Simulation summary

According to rev-vdW-DF2, a two-dimensional structure of BiGeS4Sb (uniaxial strain of +1% in the sheet plane, transverse to the shortest primitive vector) has an average nearest-neighbor distance of 2.676 Å, a height difference Δz between the highest and lowest atoms of 10.08 Å, a shortest S–neighbor distance in the first coordination shell of 2.519 Å, a longest S–neighbour distance in the first coordination sphere of 3.148 Å and a transverse in-plane strain ε_trans of -0.285 %.
At the r2SCAN level, HfZr5N6 (space group P-6m2) (+3.6% biaxial strain in the (10-10) plane, other dimensions held) shows an average nearest-neighbor distance of 2.301 Å, a shortest Hf–neighbor distance in the first coordination shell of 2.277 Å and a longest Hf–neighbour distance in the first coordination sphere of 2.340 Å.
According to PBEsol, Hg2ZnSe2Te (space group Immm) (on the lattice of Cd2ZnSe2Te) has an average nearest-neighbor distance of 2.764 Å and an avg. NN distance at the Hg site (6 neighbors) of 2.873 Å.
According to PBEsol, a two-dimensional structure of Sb3ScSe3Te3 has an average nearest-neighbor distance of 2.789 Å, a height difference Δz between the highest and lowest atoms of 7.190 Å, an a-axis length of 4.060 Å, a length of lattice vector b of 7.105 Å and an avg. NN distance at the Sc site (6 neighbors) of 2.858 Å.
At the PBEsol level, AlCoCu (space group I4mm) (at the lattice parameters of CoAgAl) shows an average nearest-neighbor distance of 2.517 Å and an avg. NN distance at the Cu site (14 neighbors) of 2.791 Å.
According to PBE, HfMoN2 (space group P3m1) (at the lattice parameters of TiMoN2) has an average nearest-neighbor distance of 1.942 Å and an avg. NN distance at the Hf site (4 neighbors) of 2.008 Å.
According to PBEsol, AlB2GaN4 (space group P3m1) ((0001) in-plane biaxial strain of -4.5%, no out-of-plane cell relaxation) has an average nearest-neighbor distance of 1.645 Å, a shortest Al–neighbor distance in the first coordination shell of 1.758 Å and a longest Al–neighbour distance in the first coordination sphere of 1.864 Å.
According to PBE, BiFe2P (space group P-6m2) (under 2.5 GPa) has an average nearest-neighbor distance of 2.402 Å.
According to PBEsol, In2NP (space group P3m1) (shear strain of +2.25% between the [11-20] and [0001] directions) has an average nearest-neighbor distance of 2.265 Å, a shortest In–neighbor distance in the first coordination shell of 2.164 Å and a longest In–neighbour distance in the first coordination sphere of 2.550 Å.
According to r2SCAN, TiTaO4 (space group P-421m) (-2.25% biaxial strain in the (001) plane, other dimensions held) has an average nearest-neighbor distance of 1.944 Å, a shortest Ti–neighbor distance in the first coordination shell of 1.931 Å and a longest Ti–neighbour distance in the first coordination sphere of 2.078 Å.
According to r2SCAN, AlC2Zr3 (space group P63/mmc) (at the lattice parameters of Ti3AlC2) has an average nearest-neighbor distance of 2.259 Å and an average Zr-site bond length (first coordination sphere) of 2.188 Å.
At the rVV10 level, MoS2Te2W (space group P-6m2) ([1-100] axis strained by -4.5%, remaining dimensions unchanged) shows an average nearest-neighbor distance of 2.577 Å, a shortest Te–neighbor distance in the first coordination shell of 2.712 Å and a longest Te–neighbour distance in the first coordination sphere of 2.735 Å.
According to rVV10, a two-dimensional structure of GeSb2Se2Te2 (uniaxial strain of +1% in the sheet plane, transverse to the shortest primitive vector) has an average nearest-neighbor distance of 2.906 Å, a height difference Δz between the highest and lowest atoms of 10.99 Å, a shortest Te–neighbor distance in the first coordination shell of 3.015 Å, a longest Te–neighbour distance in the first coordination sphere of 3.215 Å and a transverse in-plane strain ε_trans of -0.293 %.
According to PBE, Se2SnZn (space group P4/mmm) (at the lattice parameters of SnZnTe2) has an average nearest-neighbor distance of 3.234 Å and an avg. NN distance at the Se site (14 neighbors) of 3.472 Å.
At the PBEsol level, WTiO4 (space group Imm2) (+3.6% biaxial strain in the (001) plane, other dimensions held) shows an average nearest-neighbor distance of 1.888 Å, a shortest W–neighbor distance in the first coordination shell of 1.850 Å and a longest W–neighbour distance in the first coordination sphere of 2.072 Å.
At the PBE level, SnS2 (stannic sulfide) (space group I-42d) ((001) in-plane biaxial strain of +2.4%, no out-of-plane cell relaxation) shows an average nearest-neighbor distance of 2.440 Å, a shortest S–neighbor distance in the first coordination shell of 2.440 Å and a longest S–neighbour distance in the first coordination sphere of 2.440 Å.
At the PBE+D3(BJ) level, MoSe2Te6W3 (space group Pm) ((001) in-plane biaxial strain of +1%, no out-of-plane cell relaxation) shows an average nearest-neighbor distance of 2.652 Å, a shortest Te–neighbor distance in the first coordination shell of 2.689 Å and a longest Te–neighbour distance in the first coordination sphere of 2.839 Å.
At the PBEsol level, a two-dimensional structure of NiO4Pt (+1% in-plane biaxial strain) shows an average nearest-neighbor distance of 1.916 Å, a height difference Δz between the highest and lowest atoms of 1.876 Å, a shortest O–neighbor distance in the first coordination shell of 1.885 Å and a longest O–neighbour distance in the first coordination sphere of 2.010 Å.
At the PBEsol level, Al3As3InSb (space group Ima2) (at the lattice parameters of GaAl3As3Sb) shows an average nearest-neighbor distance of 2.473 Å and an avg. NN distance at the In site (4 neighbors) of 2.613 Å.
According to PBE, MgCdSn4O6 (space group P3m1) (on the lattice of MgCdZn4O6) has an average nearest-neighbor distance of 2.016 Å and an avg. NN distance at the Sn site (4 neighbors) of 2.162 Å.
According to PBEsol, CaMgSe8Te2 (space group I-4) (at the lattice parameters of CaMgW2Se8) has an average nearest-neighbor distance of 2.697 Å and an avg. NN distance at the Te site (4 neighbors) of 2.718 Å.
According to PBE, O8TiV2W (space group Pm) (at the lattice parameters of Nb2WTiO8) has an average nearest-neighbor distance of 1.931 Å and an avg. NN distance at the V site (6 neighbors) of 2.040 Å.
According to r2SCAN, Mn2O8SSe (space group Amm2) ((001) in-plane biaxial strain of +2%, no out-of-plane cell relaxation) has an average nearest-neighbor distance of 1.651 Å, a shortest Se–neighbor distance in the first coordination shell of 1.640 Å and a longest Se–neighbour distance in the first coordination sphere of 1.677 Å.
At the r2SCAN level, AlAs6In6P (space group Cm) ((010) in-plane biaxial strain of +2%, no out-of-plane cell relaxation) shows an average nearest-neighbor distance of 2.608 Å, a shortest As–neighbor distance in the first coordination shell of 2.508 Å and a longest As–neighbour distance in the first coordination sphere of 2.697 Å.
At the LDA level, Ni2Al5 (space group R-3m) (+1.6% biaxial strain in the (0001) plane, other dimensions held) shows an average nearest-neighbor distance of 2.485 Å, a shortest Ni–neighbor distance in the first coordination shell of 2.424 Å and a longest Ni–neighbour distance in the first coordination sphere of 2.442 Å.
According to PBE, Ba4HfO12Pb2Zr (space group Cmmm) (at the lattice parameters of Ba4HfZrTi2O12) has an average nearest-neighbor distance of 2.219 Å and an avg. NN distance at the Pb site (5 neighbors) of 2.080 Å.
According to LDA, Ge9Si (space group R3m) ((0001) in-plane biaxial strain of +2.4%, no out-of-plane cell relaxation) has an average nearest-neighbor distance of 2.444 Å, a shortest Ge–neighbor distance in the first coordination shell of 2.401 Å and a longest Ge–neighbour distance in the first coordination sphere of 2.474 Å.
According to PBE+D3(BJ), In2SSe (space group P-3m1) ((0001) in-plane biaxial strain of +1%, no out-of-plane cell relaxation) has an average nearest-neighbor distance of 2.602 Å, a shortest S–neighbor distance in the first coordination shell of 2.557 Å and a longest S–neighbour distance in the first coordination sphere of 2.557 Å.
At the PBE+D3(BJ) level, CuSb2GaTe5 (space group P3m1) (+3.6% biaxial strain in the (0001) plane, other dimensions held) shows an average nearest-neighbor distance of 2.939 Å, a shortest Te–neighbor distance in the first coordination shell of 2.796 Å and a longest Te–neighbour distance in the first coordination sphere of 3.169 Å.
According to PBEsol, LaSb5O12 (space group R-3m) (+2.4% biaxial strain in the (0001) plane, other dimensions held) has an average nearest-neighbor distance of 2.043 Å, a shortest O–neighbor distance in the first coordination shell of 1.992 Å and a longest O–neighbour distance in the first coordination sphere of 2.024 Å.
According to rev-vdW-DF2, S2SnZn (space group R3m) (at the lattice parameters of SnZnSe2) has an average nearest-neighbor distance of 2.522 Å and an avg. NN distance at the S site (3 neighbors) of 2.525 Å.
According to PBE, a sheet of NbS2 has an average nearest-neighbor distance of 2.483 Å, a height difference Δz between the highest and lowest atoms of 3.122 Å, an a-axis length of 3.345 Å and an avg. NN distance at the Nb site (6 neighbors) of 2.483 Å.